Within HSE06 on r2SCAN geometries, a Ga atom (neighbours O at 1.82, 1.84 and 1.96 Å; nearest metal Zn at 2.72 Å; 1.62 Å from the defect) with the most spin in its sphere at an O vacancy with one H 2.3 Å away (charge 0; as H on metal; the missing O was bonded to 1 Ga and 2 Zn; the metals nearest to the vacant site are Ga at 1.6 Å, Zn at 2.0 Å, Zn at 2.7 Å, Ga at 3.0 Å and Ga at 3.7 Å) in amorphous InGaZnO4 of low density (5.53 g/cm³) (remark: a learned potential made the glass; the structure isn't a minimum in HSE06; it may ionize in a larger cell; this form is never the stable one in HSE06) is found to have a s contribution to the local spin moment in the PAW sphere of 0.131 electrons, an atomic p spin population (PAW sphere) of 0.114 electrons and an atomic d spin population ρ_d within the PAW radius of 0.006 electrons. Within HSE06 on r2SCAN geometries, an H atom (neighbours Zn at 1.67 Å (which has 3 O), Zn at 1.82 Å (3 O); nearest O at 2.52 and 2.82 Å) at an O vacancy holding one H (charge 0; as H on metal; the missing O was bonded to 1 Ga and 3 Zn; nearest metals Zn at 1.8 Å, Zn at 1.9 Å, Ga at 1.9 Å, Ga at 2.9 Å and Zn at 3.0 Å) in amorphous Ga-Zn-O with Ga:Zn = 1:1 (remark: a learned potential made the glass; it may ionize in a larger cell; this form is never the stable one in HSE06) is found to have a s contribution to the local spin moment in the PAW sphere of 0.040 electrons. Within r2SCAN, a Ga atom (neighbours O at 1.78, 1.86, 1.89 and 1.95 Å; nearest metal Zn at 3.11 Å; 4.55 Å from the defect) at an O vacancy (charge +1; the missing O was bonded to 3 Ga; nearest metals Ga at 1.5 Å, Ga at 1.7 Å, Ga at 3.0 Å, Ga at 3.2 Å and Ga at 3.6 Å) in amorphous Ga-Zn-O with Ga:Zn = 5:1 (remark: a learned potential made the glass; this form is never the stable one in HSE06) is found to have a s contribution to the local spin moment in the PAW sphere of 0.001 electrons, an atomic p spin population (PAW sphere) of 0.002 electrons and an atomic d spin population ρ_d within the PAW radius of 0.001 electrons. A Zn atom (neighbours O at 1.96, 1.99 and 2.04 Å; nearest metal Zn at 2.79 Å; 5.29 Å from the defect) with the most spin in its sphere at an O vacancy holding one H (charge 0; as H on metal; the missing O was bonded to 4 Zn; nearest metals Zn at 1.9 Å, Zn at 2.1 Å, Zn at 2.1 Å, Zn at 2.7 Å and Zn at 3.3 Å) in amorphous In-Zn-O with In:Zn = 1:3 was studied in HSE06 on r2SCAN geometries (remark: a learned potential made the glass; the structure isn't a minimum in HSE06; it may ionize in a larger cell; this form is never the stable one in HSE06), where its s contribution to the local spin moment in the PAW sphere equals 0.098 electrons, its atomic p spin population (PAW sphere) equals 0.065 electrons and its atomic d spin population ρ_d within the PAW radius equals -0.005 electrons. An O atom (neighbours Ga at 1.84 Å (which has 4 O), Ga at 1.92 Å (5 O), In at 2.09 Å (3 O); 3.46 Å from the defect) at an O vacancy holding one H (charge 0; as H on metal; the missing O was bonded to 2 In and 1 Ga; nearest metals In at 1.7 Å, Ga at 2.0 Å, In at 2.2 Å, Zn at 3.8 Å and In at 3.9 Å) in amorphous In-Ga-Zn oxide (In:Ga:Zn = 2:1:1) was studied in HSE06 on r2SCAN geometries (remark: a learned potential made the glass; it may ionize in a larger cell; this form is never the stable one in HSE06), where its s contribution to the local spin moment in the PAW sphere equals 0.005 electrons and its atomic p spin population (PAW sphere) equals 0.047 electrons. An In atom (neighbours O at 2.06, 2.07, 2.11, 2.11 and 2.45 Å; nearest metal Zn at 3.19 Å; 5.25 Å from the defect) at an O vacancy holding one H (charge 0; as H on metal; the missing O was bonded to 3 In and 1 Zn; nearest metals In at 1.9 Å, In at 2.4 Å, Zn at 2.5 Å, In at 2.6 Å and Zn at 3.6 Å) in a-InGaZnO (In:Ga:Zn = 4:2:3) was studied in LAK on r2SCAN geometries (remark: a learned potential made the glass; it may ionize in a larger cell; this form is never the stable one in HSE06), where its s contribution to the local spin moment in the PAW sphere equals 0.006 electrons, its atomic p spin population (PAW sphere) equals 0.003 electrons and its atomic d spin population ρ_d within the PAW radius equals 0.000 electrons. Within r2SCAN, a Ga atom (neighbours O at 1.84, 1.85, 1.87 and 1.91 Å; nearest metal Ga at 3.09 Å; 3.48 Å from the defect) at an O vacancy with one H 4.3 Å away (charge 0; as H on metal; the missing O was bonded to 3 Ga; the metals nearest to the vacant site are Ga at 1.7 Å, Zn at 2.0 Å, In at 2.1 Å, Ga at 3.1 Å and Zn at 3.4 Å) in a-InGaZnO (In:Ga:Zn = 1:4:1) (remark: a learned potential made the glass; this form is never the stable one in HSE06) is found to have a s contribution to the local spin moment in the PAW sphere of 0.002 electrons, an atomic p spin population (PAW sphere) of 0.002 electrons and an atomic d spin population ρ_d within the PAW radius of 0.001 electrons. Within LAK on r2SCAN geometries, an O atom (neighbours Ga at 1.88 Å (which has 3 O), Ga at 1.88 Å (4 O), In at 2.17 Å (4 O); 5.83 Å from the defect) at an O vacancy (charge +1; the missing O was bonded to 2 Ga and 1 Zn; nearest metals Ga at 1.9 Å, Zn at 2.3 Å, Ga at 2.4 Å, Zn at 3.1 Å and Ga at 3.5 Å) in amorphous In-Ga-Zn oxide (In:Ga:Zn = 1:1:2) (remark: a learned potential made the glass; this form is never the stable one in HSE06) is found to have a s contribution to the local spin moment in the PAW sphere of 0.011 electrons and an atomic p spin population (PAW sphere) of 0.051 electrons. An In atom (neighbours O at 2.02, 2.04, 2.08 and 2.12 Å; nearest metal In at 3.31 Å; 2.71 Å from the defect) at an O vacancy (charge +1; the missing O was bonded to 2 In, 1 Ga and 1 Zn; nearest metals Zn at 1.9 Å, Ga at 2.0 Å, In at 2.5 Å, In at 2.7 Å and Ga at 3.2 Å) in a-InGaZnO (In:Ga:Zn = 4:1:1) was studied in LAK on r2SCAN geometries (remark: a learned potential made the glass; the structure isn't a minimum in HSE06; this form is never the stable one in HSE06), where its s contribution to the local spin moment in the PAW sphere equals -0.001 electrons, its atomic p spin population (PAW sphere) equals -0.002 electrons and its atomic d spin population ρ_d within the PAW radius equals 0.000 electrons. Within HSE06 on r2SCAN geometries, an O atom (neighbours Ga at 1.85 Å (which has 4 O), Ga at 1.90 Å (3 O), In at 2.16 Å (5 O), Zn at 2.40 Å (5 O); 3.81 Å from the defect) at an O vacancy holding one H (charge 0; as H on metal; the missing O was bonded to 2 Ga and 1 Zn; nearest metals Ga at 2.0 Å, Zn at 2.0 Å, Ga at 2.1 Å, Ga at 3.4 Å and Zn at 3.9 Å) in a-InGaZnO (In:Ga:Zn = 1:3:2) (remark: a learned potential made the glass; this form is never the stable one in HSE06) is found to have a s contribution to the local spin moment in the PAW sphere of 0.007 electrons and an atomic p spin population (PAW sphere) of 0.045 electrons. An O atom (neighbours Ga at 1.84 Å (which has 3 O), Zn at 1.88 Å (4 O), In at 2.04 Å (6 O); 3.01 Å from the defect) at an O vacancy holding one H (charge 0; as H on metal; the missing O was bonded to 2 Ga and 1 Zn; nearest metals Zn at 1.7 Å, Ga at 1.9 Å, Ga at 1.9 Å, Ga at 3.1 Å and Zn at 3.3 Å) in a-InGaZnO (In:Ga:Zn = 1:2:1) was studied in r2SCAN (remark: a learned potential made the glass; it may ionize in a larger cell; this form is never the stable one in HSE06), where its s contribution to the local spin moment in the PAW sphere equals 0.009 electrons and its atomic p spin population (PAW sphere) equals 0.039 electrons. An H atom (neighbours Ga at 1.60 Å (which has 3 O), Ga at 2.05 Å (4 O); nearest O at 2.52 and 2.68 Å) at an O vacancy holding one H (charge 0; as H on metal; the missing O was bonded to 2 In and 2 Ga; nearest metals Ga at 1.9 Å, Ga at 2.1 Å, In at 2.2 Å, In at 2.6 Å and Ga at 3.4 Å) in amorphous In-Ga-O with In:Ga = 2:1 was studied in LAK on r2SCAN geometries (remark: a learned potential made the glass; the structure isn't a minimum in HSE06; it may ionize in a larger cell; this form is never the stable one in HSE06), where its s contribution to the local spin moment in the PAW sphere equals 0.006 electrons. A Zn atom (neighbours O at 1.92, 1.92 and 1.94 Å; H at 1.80 Å; nearest metal Ga at 2.80 Å; 1.8 Å from the defect) at an O vacancy holding one H (charge 0; as H on metal; the missing O was bonded to 1 Ga and 2 Zn; nearest metals Ga at 1.6 Å, Zn at 1.9 Å, Zn at 1.9 Å, Zn at 2.9 Å and Ga at 3.2 Å) in amorphous Ga-Zn-O with Ga:Zn = 1:5 was studied in r2SCAN (remark: a learned potential made the glass; it may ionize in a larger cell; this form is never the stable one in HSE06), where its s contribution to the local spin moment in the PAW sphere equals 0.011 electrons, its atomic p spin population (PAW sphere) equals 0.020 electrons and its atomic d spin population ρ_d within the PAW radius equals 0.010 electrons. Within r2SCAN, an H atom (neighbours Zn at 1.66 Å (which has 3 O), Ga at 1.83 Å (4 O); nearest O at 2.40 and 2.54 Å) at an O vacancy holding one H (charge 0; as H on metal; the missing O was bonded to 2 Ga and 2 Zn; nearest metals Zn at 1.9 Å, Ga at 2.0 Å, Zn at 2.4 Å, Ga at 2.4 Å and Zn at 3.4 Å) in amorphous Ga-Zn oxide (Ga:Zn = 2:1) (remark: a learned potential made the glass; it may ionize in a larger cell; this form is never the stable one in HSE06) is found to have a s contribution to the local spin moment in the PAW sphere of 0.017 electrons. Within r2SCAN, an O atom (neighbours In at 2.10 Å (which has 5 O), In at 2.10 Å (4 O), In at 2.26 Å (5 O), In at 2.34 Å (5 O); 2.89 Å from the defect) at an O vacancy holding one H (charge 0; as H on metal; the missing O was bonded to 4 In; nearest metals In at 2.4 Å, In at 2.5 Å, In at 2.5 Å, In at 2.5 Å and In at 2.6 Å) in amorphous In2O3 (remark: a learned potential made the glass; it may ionize in a larger cell; this form is never the stable one in HSE06) is found to have a s contribution to the local spin moment in the PAW sphere of 0.006 electrons and an atomic p spin population (PAW sphere) of 0.044 electrons. Within HSE06 on r2SCAN geometries, an In atom (neighbours O at 2.10, 2.13, 2.17, 2.20 and 2.22 Å; nearest metal Zn at 2.99 Å; 2.16 Å from the defect) at an O vacancy with one H 2.7 Å away (charge 0; as H on metal; the missing O was bonded to 1 In and 3 Zn; the metals nearest to the vacant site are Zn at 1.9 Å, Zn at 2.0 Å, In at 2.2 Å, Zn at 2.2 Å and Zn at 3.1 Å) in amorphous In-Ga-Zn oxide (In:Ga:Zn = 5:1:6) (remark: a learned potential made the glass; it may ionize in a larger cell; this form is never the stable one in HSE06) is found to have a s contribution to the local spin moment in the PAW sphere of 0.006 electrons, an atomic p spin population (PAW sphere) of 0.004 electrons and an atomic d spin population ρ_d within the PAW radius of 0.002 electrons. An In atom (neighbours O at 2.05, 2.05, 2.05 and 2.07 Å; nearest metal Ga at 3.16 Å; 4.93 Å from the defect) at an O vacancy with one H 3.1 Å away (charge 0; as H on metal; the missing O was bonded to 1 In and 2 Ga; the metals nearest to the vacant site are Ga at 1.9 Å, Ga at 2.2 Å, In at 2.2 Å, Ga at 2.6 Å and Ga at 3.5 Å) in amorphous In-Ga-O with In:Ga = 1:1 was studied in HSE06 on r2SCAN geometries (remark: a learned potential made the glass; it may ionize in a larger cell; this form is never the stable one in HSE06), where its s contribution to the local spin moment in the PAW sphere equals 0.002 electrons, its atomic p spin population (PAW sphere) equals 0.000 electrons and its atomic d spin population ρ_d within the PAW radius equals 0.000 electrons. Within LAK on r2SCAN geometries, a Ga atom (neighbours O at 1.82, 1.85 and 1.93 Å; nearest metal Ga at 2.61 Å; 3.27 Å from the defect) with the most spin in its sphere at an O vacancy holding one H (charge 0; as H on metal; the missing O was bonded to 3 Ga; nearest metals Ga at 1.5 Å, Ga at 2.0 Å, Ga at 3.0 Å, Ga at 3.2 Å and Ga at 3.3 Å) in Ga2O3 in the amorphous phase (remark: a learned potential made the glass; this form is never the stable one in HSE06) is found to have a s contribution to the local spin moment in the PAW sphere of 0.105 electrons, an atomic p spin population (PAW sphere) of 0.100 electrons and an atomic d spin population ρ_d within the PAW radius of 0.014 electrons. Within r2SCAN, an O atom (neighbours Ga at 1.84 Å (which has 4 O), Ga at 1.93 Å (5 O), Ga at 1.96 Å (3 O); 3.06 Å from the defect) at an O vacancy with one H 3.7 Å away (charge 0; as H on metal; the missing O was bonded to 3 Ga; the metals nearest to the vacant site are Ga at 1.8 Å, Ga at 1.9 Å, In at 2.7 Å, Ga at 2.9 Å and Ga at 3.8 Å) in amorphous In-Ga oxide (In:Ga = 1:2) (remark: a learned potential made the glass; this form is never the stable one in HSE06) is found to have a s contribution to the local spin moment in the PAW sphere of 0.007 electrons and an atomic p spin population (PAW sphere) of 0.044 electrons. Within LAK on r2SCAN geometries, an H atom (neighbours Zn at 1.67 Å (which has 3 O), In at 2.22 Å (4 O); nearest O at 2.82 and 2.96 Å) at an O vacancy holding one H (charge 0; as H on metal; the missing O was bonded to 2 In and 1 Zn; nearest metals Zn at 2.0 Å, In at 2.1 Å, In at 2.6 Å, Zn at 2.8 Å and Zn at 3.0 Å) in amorphous In-Zn-O with In:Zn = 1:5 (remark: a learned potential made the glass; it may ionize in a larger cell; this form is never the stable one in HSE06) is found to have a s contribution to the local spin moment in the PAW sphere of 0.031 electrons. Within r2SCAN, an In atom (neighbours O at 2.11, 2.18, 2.21, 2.21, 2.22 and 2.53 Å; nearest metal Zn at 2.91 Å; 3.64 Å from the defect) at an O vacancy with one H 3.6 Å away (charge 0; as H on metal; the missing O was bonded to 2 In and 2 Zn; the metals nearest to the vacant site are In at 1.9 Å, In at 2.2 Å, Zn at 2.3 Å, Zn at 2.5 Å and In at 3.5 Å) in amorphous In-Ga-Zn oxide (In:Ga:Zn = 1:1:4) (remark: a learned potential made the glass; it may ionize in a larger cell; this form is never the stable one in HSE06) is found to have a s contribution to the local spin moment in the PAW sphere of 0.001 electrons, an atomic p spin population (PAW sphere) of 0.001 electrons and an atomic d spin population ρ_d within the PAW radius of 0.000 electrons. Within LAK on r2SCAN geometries, an O atom (neighbours Zn at 1.99 Å (which has 4 O), Zn at 2.01 Å (4 O), In at 2.13 Å (6 O), In at 2.24 Å (5 O); 3.48 Å from the defect) at an O vacancy with one H 2.1 Å away (charge 0; as H on metal; the missing O was bonded to 2 In, 1 Ga and 1 Zn; the metals nearest to the vacant site are In at 1.7 Å, In at 1.8 Å, Ga at 2.5 Å, Zn at 2.6 Å and Zn at 3.2 Å) in a-InGaZnO (In:Ga:Zn = 2:1:3) (remark: a learned potential made the glass; this form is never the stable one in HSE06) is found to have a s contribution to the local spin moment in the PAW sphere of 0.003 electrons and an atomic p spin population (PAW sphere) of 0.049 electrons. Within r2SCAN, a Ga atom (neighbours O at 1.80, 1.86 and 1.87 Å; nearest metal Zn at 2.62 Å; 2.28 Å from the defect) with the most spin in its sphere at an O vacancy holding one H (charge 0; as H on metal; the missing O was bonded to 2 Ga and 2 Zn; nearest metals Zn at 2.0 Å, Zn at 2.1 Å, Ga at 2.1 Å, Ga at 2.3 Å and Zn at 3.1 Å) in a-InGaZnO (In:Ga:Zn = 1:3:6) (remark: a learned potential made the glass; this form is never the stable one in HSE06) is found to have a s contribution to the local spin moment in the PAW sphere of 0.070 electrons, an atomic p spin population (PAW sphere) of 0.101 electrons and an atomic d spin population ρ_d within the PAW radius of 0.012 electrons. An In atom (neighbours O at 2.08, 2.10, 2.15, 2.15 and 2.18 Å; nearest metal Ga at 3.05 Å; 4.96 Å from the defect) at an O vacancy holding one H (charge 0; as H on metal; the missing O was bonded to 1 In, 1 Ga and 2 Zn; nearest metals Zn at 1.9 Å, Ga at 1.9 Å, Zn at 2.4 Å, In at 2.4 Å and Ga at 2.6 Å) in a-InGaZnO (In:Ga:Zn = 3:2:1) was studied in LAK on r2SCAN geometries (remark: a learned potential made the glass; this form is never the stable one in HSE06), where its s contribution to the local spin moment in the PAW sphere equals 0.001 electrons, its atomic p spin population (PAW sphere) equals 0.001 electrons and its atomic d spin population ρ_d within the PAW radius equals 0.001 electrons.